Computed values

1. HfTiZr2O8 (P1): r²SCAN (remark: doubtful: it includes the strain energy of another functional's geometry) mixing energy relative to HfZrO4 and TiZrO4 in the Pc structure 14.64 meV per atom